First-principles data

gas-phase electron-impact dissociative ionization e + HNiPr2 → (CH3)2CHNHC(CH3)2⁺ + H + 2e, parent molecule: diisopropylamine
functional: r2SCAN-D4//ωB97X-D3(BJ)
thermochemical threshold energy at 0 K: 8.47 eV

zinc(II) selenide, hydrogen dopant on a selenium site (H_Se)
functional: DD-RSH-CAM
remark: this method missed its lab check
transition level above valence band (+1/-1): 2.36 eV
transition level below conduction band (+1/-1): 0.72 eV

ordered Hf0.5Zr0.5O2 (Pc, monoclinic), oxygen vacancy paired with an aluminum dopant on a hafnium site (V_O–Al_Hf), polar orthorhombic phase, Hf and Zr in alternate (001) planes, charge 0, spin 1/2, on the O site with 2 Hf and 2 Zr at a mean 2.19 Å, about C1 symmetry, nucleus: Zr with 6 O at 2.04 to 2.28 Å, 3.45 Å from the atom with the most spin
functional: r2SCAN on HSE06 geometries
remark: hardly checked against measurements for such a metal; the orbital term is left out, and may be large; the isotropic part lacks core polarization; in a test radical the isotropic part was over 25% off the all-electron value
axial ⁹¹Zr hyperfine coupling b (A∥ = a + 2b): -8.02 MHz

Cr3Si-type Mo3Sn, grain-boundary-free, perfectly rough surfaces (p = 0), orientationally averaged
functional: r2SCAN with spin–orbit coupling + a Boltzmann size-effect model
remark: not checked against measurements; its bulk resistivity comes from a calculation that missed its lab check
thin-film resistivity at 295 K (5 nm thick): 27.6 μΩ cm
thin-film resistivity at 295 K (10 nm thick): 22.7 μΩ cm
thin-film resistivity at 295 K (20 nm thick): 20.3 μΩ cm
thin-film resistivity at 295 K (50 nm thick): 19.0 μΩ cm

a-SiO2 (4.1 OH/nm²), band of the Si-O stretch of OH bonded to Mo and Si (mixed with the motion of the slab's own bonds; one mode per cell) at the reacting site before the step O-H* + O-MoCl4* → (O)2MoCl3* + HCl (earlier: MoCl5 binds at O-H and loses Cl as HCl), cell area 1.5 nm²
functional: PBEsol
remark: one small patch, and a learned potential made the glass
mean length of the stretching bonds: 1.674 Å

elementary step SiHOCH(CH2N(CH3)2)(CH3)* → SiOCH(CH2N(CH3)2)(CH3)* + H* on the nickel-terminated (100) surface of δ-Ni2Si (lattice parameters b < a < c)
functional: r2SCAN+rVV10//rev-vdW-DF2
remark: the same calculation in rev-vdW-DF2 missed its lab check; no saddle, as the path falls straight to the products
energy of the proposed path's top above the adsorbed reactant: 0.10 eV

anatase TiO2 co-doped with 2 La substituting for Ti and 2 interstitial H per 8 formula units, minimum-energy configuration among those examined, no residual stress, sp. gr. P-1
functional: r2SCAN+rVV10
remark: not checked against measurements; the anatase cell is partly reconstructed
effective coordination number of La: 6.8
largest displacement of La from its ideal site: 0.74 Å
largest displacement of O from its ideal site: 1.31 Å
mean bond length of H: 0.973 Å
shortest bond of H: 0.973 Å
effective coordination number of H: 1

nitrogen-on-oxygen substitutional defect in amorphous indium-gallium-zinc oxide (In:Ga:Zn molar ratio of 1:2:1), O site with Ga–O = 1.86 Å and In–O = 2.06, 2.16 Å before defect formation
functional: DD-PBE0
remark: a learned potential made the glass; not checked against measurements, and a related check on crystals missed; a single hole may be bound too weakly; one site in one model; may include the glass's own relaxation
transition level below conduction band (+1/0): 1.57 eV
transition level below conduction band (0/-1): 1.13 eV
transition level above valence band (+1/0): 2.20 eV
transition level above valence band (0/-1): 2.63 eV

wurtzite ZnO (P63mc), vacancy of O next to interstitial H, net spin 1 μB at charge +2 and 0 μB at charge +1, in a metastable form at charge +1
functional: HSE06 + one-dimensional multiphonon theory
remark: one charge is never the lowest (negative U); the pair isn't bound at some charges; other routes probably dominate; such values missed their lab check badly, and real capture can be far faster
direct multiphonon capture cross-section at 300 K (hole capture at charge +1): 2.4e-20 cm²
direct multiphonon capture cross-section at 150 K (hole capture at charge +1): 3.5e-21 cm²
direct multiphonon capture cross-section at 450 K (hole capture at charge +1): 5.4e-20 cm²
direct multiphonon capture coefficient at 300 K (hole capture at charge +1): 2.1e-13 cm³/s
activation energy of the capture cross-section near 300 K (hole capture at charge +1): 0.06 eV

gaseous Al(CH2Ph)Cl2, name: (benzyl)dichloroaluminium
functional: ωB97X-D3(BJ)
Hirshfeld charge on the Al atom: 0.53 e
Hirshfeld charge on the benzyl ligand: -0.11 e
Hirshfeld charge on each Cl atom: -0.21 e

P21/c-phase HfO2 with 6.25% of the cation sites taken by V and 3.12% of the anion sites taken by N, stress-free, Hf30V2O62N2 SQS supercell, one configuration
functional: r²SCAN
remark: not checked against measurements
energy relative to the polar Pca21 phase: -64.7 meV per formula unit

In-Ga-Zn oxide (amorphous, 5:1:3 metal atomic ratio), O atom (bonded to 2 In and 2 Zn; 3.15 Å from the defect) at an O vacancy (charge 0; the missing O was bonded to 3 In; nearest metals In at 2.0 Å, Zn at 2.2 Å, In at 2.4 Å, In at 2.5 Å and In at 2.9 Å)
functional: r²SCAN
remark: not checked against measurements; a learned potential made the glass; the structure isn't a minimum in HSE06; it may ionize in a larger cell; with the core hole its sign may differ
initial-state O 1s binding-energy shift (relative to its element's mean in the defect-free film): 0.04 eV
initial-state O 1s binding-energy shift (relative to the same atom without the defect): 0.01 eV

fluorinated monoclinic ZrO2(-111), with 18.0 F per nm², reaction Zr* + F* + SiBr4(g) → ZrBr* + SiFBr3(g) at a top Zr atom (originally bonded to already come out onto the surface, 6.4 Å from its site, and has 6 F), in a rebuilt form of the surface, 1.33 nm² cell
functional: RPBE//r2SCAN+rVV10
remark: not checked against measurements; a state may be metastable; the surface has many rebuilt forms, and lower ones may exist; the surface is metastable, as it has a lower form
reaction energy of the ligand's uptake: -0.11 eV

the aqueous cleavage of the Sn-O bond of Sn(OH)3-OIn(OH)2(H2O) (a cluster model of an oxide of In, Ga, Zn or Sn, such as IGZO or ITO) by water, 3 further explicit waters, in pure water, hydrolysis
functional: B3LYP-D4/C-PCM
remark: this method missed its lab check; the metal has fewer neighbors than in many solids, so may react far more easily than its film; the metal may hold too few waters; ωB97M-V's barriers on metals are below measured ones; forms with a further bridge, which can be much lower, were left out
Gibbs energy rise at 25 °C (between the two points that set ωB97M-V's barrier): 47.7 kJ/mol

β-gallia (C2/m, monoclinic), hydrogen interstitial paired with an oxygen vacancy (H_i–V_O), O site surrounded by 3 Ga atoms averaging 1.91 Å away, m_tot(q = +2) = 1 μB, m_tot(q = +1) = 0 μB, q = +2 not in its ground-state configuration
functional: DD-r2SCAN
remark: one charge is never the lowest (negative U); the pair isn't bound at some charges
mass-weighted displacement ΔQ between the charge states (+2/+1): 2.76 amu^½ Å
largest displacement of an atom between the charge states (+2/+1): 0.26 Å

In-Ga-Zn oxide (amorphous, 1:3:2 metal atomic ratio), Ga atom (neighbours O at 1.79, 1.79 and 1.83 Å; nearest metal In at 2.90 Å; 2.42 Å from the defect) at an O vacancy (charge +1; the missing O was bonded to 2 Ga and 1 Zn; nearest metals Zn at 2.0 Å, Ga at 2.3 Å, Ga at 2.4 Å, Ga at 3.0 Å and In at 3.4 Å)
functional: r²SCAN
remark: a learned potential made the glass; this form is never the stable one in HSE06
net s spin on the atom (in its PAW sphere): 0.041 electrons
net p spin on the atom (in its PAW sphere): 0.062 electrons
net d spin on the atom (in its PAW sphere): 0.017 electrons

interstitial N solute at the symmetric Σ5 (210) grain boundary with tilt axis [001] in CsCl-structure RuAl, segregant areal density 0.84 nm^-2
functional: RPBE
remark: not checked against measurements
segregation energy from the same sort of site in bulk RuAl (negative if bound) (most stable site): -0.13 eV

adsorbate-free Si(001)-(2×1) strained biaxially by +3.0% in the surface plane, reaction Ga (adatom) + Si (top layer) → Ga (top layer) + Si (adatom) (an adatom's exchange into the top layer), 2.51 nm² surface cell
functional: r2SCAN+rVV10
remark: not checked against measurements; a bare dimer is flat rather than buckled in some state; on this stretched face a flat dimer may be lower
activation barrier: 1.48 eV
reverse barrier: 1.54 eV

clean GaAs(001) β2(2×4), reaction In(CH3)3(g) → In(CH3)2* + CH3* (dissociative adsorption) at the two atoms of one dimer (bare As and bare As), topmost dimer, cell area 2.55 nm²
functional: transition-state theory on r2SCAN+rVV10
remark: this method missed its lab check on barriers
log10 of the rate of crossing the barrier in s⁻¹ (from the gas at 1 Torr, per free site, 400 °C): -3.2
log10 of the rate of crossing the barrier in s⁻¹ (from the gas at 1 Torr, per free site, 550 °C): -2.4
log10 of the rate of crossing the barrier in s⁻¹ (from the gas at 1 Torr, per free site, 700 °C): -1.9
log10 of the rate constant of crossing the barrier in s⁻¹ (from the adsorbed state, 400 °C): 4.2
log10 of the rate constant of crossing the barrier in s⁻¹ (from the adsorbed state, 550 °C): 5.8
log10 of the rate constant of crossing the barrier in s⁻¹ (from the adsorbed state, 700 °C): 6.9

gaseous BiPh⁻, anion of: phenylbismuth
functional: ωB97M-V//ωB97X-D3(BJ)
ground-state spin multiplicity: 2

aqueous [ScF4(H2O)2]⁻, octahedral, singlet
functional: B3LYP-D4/C-PCM with no outer waters
highest harmonic wavenumber: 3840 cm-1

4H-SiC(000-1) slab with the remaining surface sites capped by H atoms, reaction SiH2Cl* + H* → SiH2* + HCl(g) (elimination from an adsorbed fragment; the group's Cl leaves with the other site's H, and its Si atom bonds to that site) at two neighbouring top atoms (C-SiH2Cl and C-H), 0.98 nm² supercell
functional: r2SCAN+rVV10
remark: not checked against measurements
reaction energy (to the separated products): 2.92 eV
reaction energy (to the adsorbed products, before desorption): 2.60 eV
desorption energy of the gaseous product: 0.32 eV

the gas-phase reaction SiH2Me2 + H2O → SiHMe2(OH) + H2
functional: ωB97M(2)//PBE0-D3(BJ)
remark: not checked against measurements; the barrier from the reactants' complex may be much higher
activation enthalpy at 298 K (one step, from separated reactants): 153.7 kJ/mol

single Ru atom on suspended graphene with a hexavacancy (one C6 ring missing) whose 6 rim atoms are each saturated with one H, at the top of the penetration barrier
functional: r2SCAN+rVV10
remark: a lower path may be missing; an electronic state is unsure
distance from the sheet's mid-plane: 0.77 Å
Bader charge of Ru: 0.41 e
Hirshfeld moment of Ru: 1.32 μB
net spin moment: 2 μB
shortest Ru-H distance: 1.77 Å
shortest Ru-C distance: 2.05 Å

indium zinc oxide (amorphous, 5 In per 1 Zn), O atom (bonded to 3 In and 1 Zn; 2.91 Å from the defect) at an O vacancy holding one H (charge +1; as H on metal; the missing O was bonded to 4 In; nearest metals In at 2.2 Å, In at 2.3 Å, In at 2.5 Å, In at 2.7 Å and Zn at 2.9 Å)
functional: HSE06 on r2SCAN geometries
remark: such values missed their lab check; a learned potential made the glass
quadrupole coupling C_Q of ¹⁷O: 5.37 MHz

C–Cd pair (neutral atoms, isolated), lowest state found, impact parameter b = 0, vs. Ecm
functional: scalar-relativistic MP2
remark: not checked against measurements
distance of closest approach (at 1000 eV): 0.4174 Å
distance of closest approach (at 3000 eV): 0.2676 Å

amorphous HfO2 surface with an OH density of 6.7 nm⁻², reaction O-H* + Hf(MeCp)2Me2 → O-Hf(MeCp)2Me* + CH4 (Hf(MeCp)2Me2 = dimethylbis(methylcyclopentadienyl)hafnium) at a full inhibitor layer of bis(dimethylamino)dimethylsilane (bound by SiMe2(NMe2)2 + H* → SiC4H12N* + C2H7N; 1.7 per nm²), surface cell area 1.19 nm², p = 10 Pa
functional: transition-state theory on ωB97M-V//r2SCAN+rVV10
remark: not checked against measurements; crowded by its periodic images; one patch of a glass that a learned potential made; with estimated vibrations
Arrhenius activation energy of the reaction from the adsorbed state (250 °C): 1.62 eV
log10 of the rate constant of the reaction from the adsorbed state in s⁻¹ (250 °C): -4.3

Sc(C2H4)I2* dissociation into ScI2* and C2H4* on the Al/Sc-terminated Al3Sc(111) surface
functional: rev-vdW-DF2
Sc-C distance in the transition state (breaking bond): 3.50 Å
magnitude of the transition state's imaginary frequency (rigid slab): 29 cm-1
net Bader charge on the adsorbate in the transition state: -0.13 e
zero-point correction to the forward barrier: 0.01 eV

magnesia, gold dopant on a magnesium site (Au_Mg), q = +1, 2 unpaired spins, without phonon-carrier scattering
functional: PBEsol (partly with r2SCAN force constants) + T-matrix and Boltzmann transport
remark: the same calculation in r2SCAN missed its lab check on dopants that give free carriers; the defect's scattering is probably a little low; leaves out scattering by the defect's spin or reorientation
threshold defect concentration (lowering the lattice thermal conductivity at 300 K by 10%): 1.7e+19 cm⁻³
threshold defect concentration (lowering the lattice thermal conductivity at 300 K by 50%): 2.7e+20 cm⁻³

bare TiN(100), reaction [C2H6N]* + Ru(tmm)(CO)3 → [C2H6N]Ru(tmm)(CO)2* + CO (Ru(tmm)(CO)3 = tricarbonyl(trimethylenemethane)ruthenium) at a full inhibitor layer of bis(dimethylamino)dimethylsilane (bound by SiMe2(NMe2)2 → SiC4H12N* + C2H6N*; 1.1 per nm²), 1.78 nm² cell
functional: r2SCAN+rVV10
remark: not checked against measurements; its electronic state is in doubt; other bonds change too
reaction energy (from the separated reactants to the adsorbed products): 0.68 eV
reaction energy (from the separated reactants to the separated products): 1.68 eV

amorphous InGaZnO4 cooled from the melt at 270 K/ps, O atom (neighbours Ga at 1.77 Å (which has 4 O), Ga at 1.79 Å (4 O); 2.89 Å from the defect) at an O vacancy holding one H (charge -1; as H on metal; the missing O was bonded to 2 In and 2 Ga; nearest metals Ga at 1.8 Å, Ga at 2.3 Å, In at 2.5 Å, Zn at 3.4 Å and In at 3.5 Å)
functional: LAK ΔSCF on r2SCAN geometries
remark: not checked against measurements; a learned potential made the glass; the structure isn't a minimum in HSE06; it may ionize in a larger cell; metals trap two of the electrons, and in HSE06 such forms are almost never as stable as charge +1; includes a lasting rearrangement of the glass; without the cell's charged background, about 0.2 eV higher per unit of positive charge
core-level O 1s binding-energy shift (relative to its element's mean in the defect-free film): -0.44 eV

bond-breaking step that turns adsorbed CH2CHNH into adsorbed CH2CHN plus hydrogen adatom on Al/Ni-terminated NiAl(110)
functional: rev-vdW-DF2
remark: this method missed its lab check
activation barrier from the adsorbed reactant: 1.13 eV